compound	symmetry	system	functional	remark	result
a-InGaZnO (In:Ga:Zn = 2:2:1)	-	O atom (neighbours Ga at 1.87 Å (which has 4 O), Zn at 2.03 Å (4 O), In at 2.26 Å (6 O), In at 2.61 Å (6 O)), pristine, quenched model 8, 1 eV broadening, energies calibrated against the measured ZnO peak	r2SCAN with half a core hole	not checked against measurements; a learned potential made the glass	oxygen K-edge photoabsorption cross section at peak 1 of 2 1.08 Mb; O K-edge XAS intensity at the top of peak 2 of 2 (as a cross section) 1.14 Mb
a-In-Ga-O (cation ratio In:Ga = 1:1)	-	Ga atom (bonded to 4 O; 3.17 Å from the defect) at an O vacancy (charge +2; the missing O was bonded to 3 In and 1 Ga; nearest metals In at 2.4 Å, In at 2.5 Å, Ga at 2.7 Å, In at 2.7 Å and Ga at 3.2 Å)	r²SCAN	such values missed their lab check; a learned potential made the glass; the structure isn't a minimum in HSE06	C_Q (e²qQ/h) of ⁷¹Ga 10.2 MHz; asymmetry η<sub>Q</sub> of the quadrupole coupling tensor 0.88
niobium arsenide	I4<sub>1</sub>md	substrate-free layer, 0.68 nm thick, parallel to the (112) plane, 6-atomic-layer slab with inequivalent surfaces, ordered Cl overlayer adsorbed on the Nb-terminated top at a coverage of 3.2 atoms nm⁻², current in the [1-10] direction at 300 K	RPBE on rescaled r2SCAN geometries	not checked against measurements; functionals differ widely on its moments; very sensitive to the Fermi level	ballistic conductance per unit width at E − E<sub>F</sub> = -0.2 eV 1.69 G₀/nm; ballistic conductance per unit width at E − E<sub>F</sub> = -0.1 eV 1.36 G₀/nm; ballistic conductance per unit width at E − E<sub>F</sub> = +0.1 eV 2.20 G₀/nm; ballistic conductance per unit width at E − E<sub>F</sub> = +0.2 eV 2.46 G₀/nm
Q³ α-cristobalite SiO<sub>2</sub>(101) surface (4.9 SiOH nm⁻²)	-	band of the antisymmetric Si-O stretch of O bonded to two Si (mixed with the rock of CH3 bonded to N; one mode per cell) at the reacting site after the step O-SiMe3* + SiH(NMe2)3 → O-SiH(NMe2)2* + SiMe3(NMe2) (earlier: SiMe3(NMe2) binds at O-H and loses NMe2 as HNMe2), cell area 1.6 nm²	r2SCAN+rVV10	the product may have lower forms	bond length averaged over the stretching bonds 1.622 Å; Cartesian IFC between the bonded atoms in the bond direction 25.9 eV/Å²; relative contribution of the named vibration to the band 61 %
thermal ALD of Ir on Ir(111) using CpIr(C2H4)2 and H<sub>2</sub>O<sub>2</sub>	-	doses: 10 Pa for 2 s then 100 Pa for 10 s, with 5 s purges	a mean-field microkinetic model on rev-vdW-DF2 (worse than guessing on published processes)	this model missed its lab check; the model has no sink for the precursor's carbon, so any that stays limits growth; no growth of Ir, with solid IrO2 favoured; that may be false, as this functional puts deposition too far uphill	net number of Ir atoms deposited per unit area per cycle at 200 °C 0.00 atoms/nm²
monoclinic gallium oxide	-	(Zn<sub>Ga</sub>–C<sub>O</sub>) defect complex, charge 0, spin 1/2, on the Ga site with 4 O at a mean 1.84 Å and the O site with 3 Ga at a mean 1.87 Å, about C1 symmetry, nucleus: C with 1 O at 1.46 Å, 2 Ga at 1.99 to 2.00 Å and 1 Zn at 2.15 Å, part of the defect and with the most spin	HSE06	-	A(¹³C) principal value (smallest in magnitude) 11.0 MHz; intermediate-magnitude principal value of the ¹³C hyperfine tensor 16.2 MHz; ¹³C hyperfine tensor eigenvalue with the largest absolute value 210 MHz; core-polarization contribution to the ¹³C isotropic hyperfine coupling constant -75.3 MHz
an extra Pt atom in amorphous Si2N2O	-	charge 0, mean over cells' lowest sites	r²SCAN	a learned potential made the glass; the guest binds to a flaw of the glass in some cells	Bader charge on the Pt atom -0.38 e; M<sub>tot</sub> 0.0 μB
near-interface V_O, monoclinic HfO<sub>2</sub>(001) on amorphous SiO<sub>2</sub>	-	6.0 Å into the amorphous SiO2 from interface 1, total charge 0, reaction: Si-Si + HCl → Si-Cl + H-Si	HISS	one path at one site in one model; not checked against measurements	energy of the transition state relative to the final state 2.15 eV
near-interface Ga_Hf in an a-HfO<sub>2</sub>/a-In<sub>3</sub>GaZn<sub>2</sub>O<sub>8</sub> stack	-	z = 5.8 Å into a-HfO<sub>2</sub> (z = 0 at interface 1), bonding neighbors: 6 O	HSE06	one site in one model; involves a charge at which the stack's own anions bond to each other; this method missed its lab check; includes rebonding	mass-weighted displacement ΔQ between charge states +1 and -1 12.2 amu^½ Å
polar o-phase (Pca21) Hf<sub>0.5</sub>Zr<sub>0.5</sub>O<sub>2</sub> (101) film with 8 layers of metal ions and vacuum on both sides	-	spontaneous polarization along c, Hf/Zr/Hf/Zr plane sequence, top and bottom surfaces each with 1 NH<sub>3</sub> added per 37 Å²	LDA on r2SCAN+rVV10 geometries	not checked against measurements; includes the effect of the field from its faces' net charge; the bare film is only metastable; it may have no barrier to the lower form; only metastable	integral adsorption energy per NH<sub>3</sub>, starting from the uncovered film (negative for exothermic uptake) -1.850 eV
one F adatom on unsupported puckered single-layer GeSe	-	-	rev-vdW-DF2	its spin or shape changed in this method; such values missed their lab check	transition level ε(1+/1−) measured from the VBM 0.07 eV; transition level ε(1+/1−) measured down from the CBM 1.12 eV; vacuum-aligned ε(+1/-1) -4.64 eV
amorphous Al<sub>2</sub>O<sub>3</sub> surface carrying 7.2 × 10¹⁴ OH/cm²	-	band of the bend of OH bonded to Al and Hf (one mode per cell) at the reacting site after the step O-H* + HfCl4 → O-HfCl3* + HCl, cell area 1.1 nm²	r2SCAN+rVV10	such values missed their lab check in r2SCAN+rVV10; one small patch, and a learned potential made the glass; other bonds also changed, which the equation doesn't show; the product may have lower forms	harmonic vibrational wavenumber ν̃ 863 cm⁻¹
a-In-Zn-O (cation ratio In:Zn = 1:1)	-	Zn atom (bonded to 4 O; 3.49 Å from the defect) at interstitial H (charge -1; as H on metal; nearest metals In at 1.8 Å, In at 2.7 Å, Zn at 2.9 Å, In at 2.9 Å and Zn at 3.5 Å)	LAK on r2SCAN geometries	such values missed their lab check; a learned potential made the glass; the structure isn't a minimum in HSE06; usually not the lowest form at this charge	QCC C_Q for Zn-67 25.5 MHz
silicon carbide	P6<sub>3</sub>mc	In replacing Si at an edge-type threading dislocation with an a-type Burgers vector, 4H form, slip vector 1/3⟨11-20⟩ on (1-100), line sense along [0001], best core structure found by energy, defect repeat distance along the line 10.1 Å	r²SCAN	-	nearest-neighbour distance of In in the bulk, charge state -1 2.13 Å; net charge on the indium atom from Löwdin population analysis, for the bulk defect with total charge -1 0.66 e
bare β-Si3N4(0001)	-	surface N atom (bonded to H and 2 Si; 0.3 Å below the adsorbate-free surface's top heavy atom) beside reacted H2 (split into H (on N) and H (on Si)), coverage 0.67 per nm²	r2SCAN+rVV10	the surface is metastable, as it has a lower form; other products may be lower	d(N–H) 1.02 Å; shortest N–Si bond length 1.67 Å; longest N–Si bond 1.77 Å
a-In-Zn-O (cation ratio In:Zn = 1:3)	-	Zn atom (bonded to 4 O; 3.40 Å from the defect) at interstitial H (charge -1; as a hydroxyl; nearest metals In at 2.6 Å, Zn at 2.7 Å, In at 2.7 Å, Zn at 2.9 Å and Zn at 2.9 Å)	r²SCAN	such values missed their lab check; a learned potential made the glass; it may ionize in a larger cell; metals trap two of the electrons, and in HSE06 such forms are almost never as stable as charge +1; includes a lasting rearrangement of the glass	QCC C_Q for Zn-67 20.7 MHz; asymmetry η<sub>Q</sub> of the quadrupole coupling tensor 0.33
SiCl3N(C(CH3)(NCH3))(CH3) adsorbed on Co/Si-terminated CoSi2(110)	-	-	detailed balance with unit sticking on r2SCAN+rVV10//rev-vdW-DF2	the same calculation in rev-vdW-DF2 missed its lab check on binding energies; a lower, chelated state may have been missed	log10 of the desorption rate constant in s⁻¹ at 200 °C 10.3; log10 of the desorption rate constant in s⁻¹ at 300 °C 11.8; log10 of the desorption rate constant in s⁻¹ at 400 °C 12.8
gaseous ScCl2(OSiMe3)⁻	-	doublet, anion of: dichloro(trimethylsiloxo)scandium	ωB97X-D3(BJ)	-	Hirshfeld charge on Sc 0.26 e; Hirshfeld charge per Cl atom -0.41 e; Hirshfeld charge on the OSiMe3 ligand -0.45 e; Hirshfeld spin population on the Sc atom 0.93; per-atom Cl Hirshfeld spin population 0.02; trimethylsiloxo-ligand Hirshfeld spin population 0.03
oxygen-deficient Ga-doped rutile TiO<sub>2</sub> (2 Ti-site Ga and 1 O vacancy in 8 f.u.)	-	lowest-energy configuration found, (110) film epitaxially strained to MoO<sub>2</sub>, space group P1, axes of the ideal rutile cell with a ≤ b	LDA	not checked against measurements; for one orientation of the dopants; the film keeps a shear from its dopants' order	unit-cell dimension a 4.720 Å; length of lattice vector b 4.733 Å; c-axis lattice constant 2.758 Å
H loss from Si<sub>3</sub>H<sub>8</sub>* to give SiH<sub>3</sub>SiH<sub>2</sub>SiH<sub>2</sub>* and H* on the Si-terminated (110) facet of Mo<sub>3</sub>Si already carrying 8.9 Cl adatoms per nm²	-	surface cell area 1.35 nm²	RPBE//rev-vdW-DF2	the barrier may be too high, as the path starts above the reactants' lowest state; the saddle has no imaginary mode on a rigid slab; the layer rearranges into a higher form than its reference, and a lower one may exist; the barrier may be too low, as DFT didn't follow the whole path	transition-state energy relative to the gas-phase reactant 2.77 eV
wurtzite aluminum nitride	-	(v<sub>Al</sub>–Si<sub>Al</sub>) defect complex, charge +1, spin 3/2, about C1 symmetry, nucleus: Al with 4 N at 1.87 to 1.92 Å, 5.05 Å from the atom with the most spin	PBEsol on HSE06 geometries	the ground state is unsure; the isotropic part lacks core polarization	²⁷Al isotropic hyperfine coupling constant -8.66 MHz; ²⁷Al anisotropic hyperfine constant b (A∥ = a + 2b) 0.36 MHz
gas-phase dissociative electron attachment e⁻ + IrCp(CO)(thf) → Ir(CO)(thf)⁻ + Cp	-	thf: tetrahydrofuran	ωB97M-V//ωB97X-D3(BJ)	not checked against measurements	thermodynamic threshold energy at 0 K 2.58 eV
gaseous MoCl2(NH2)	-	name: amidodichloromolybdenum	G0W0@ωB97X-D3(BJ)//ωB97X-D3(BJ)	not checked against measurements	negative of the energy of occupied level 13 relative to vacuum, counted from the highest, degenerate levels grouped 13.4 eV; negative of the energy of occupied level 14 relative to vacuum, counted from the highest, degenerate levels grouped 14.8 eV; negative of the energy of occupied level 15 relative to vacuum, counted from the highest, degenerate levels grouped 17.5 eV; negative of the energy of occupied level 16 relative to vacuum, counted from the highest, degenerate levels grouped 24.2 eV; negative of the energy of occupied level 17 relative to vacuum, counted from the highest, degenerate levels grouped 27.0 eV
interfacial Ge in the Mo(110)/N-TiN(111) coincidence interface (N-terminated TiN)	-	0.98 nm² of interface per solute atom, surface cell ratio 14:13, relative rotation 0.8°, residual TiN strain 0.2% / -2.7%	RPBE	not checked against measurements; an idealized interface, with no sites tried inside the TiN	E<sub>seg</sub> at the most favorable segregation site, relative to a substitutional site in bulk Mo (negative if bound) -0.31 eV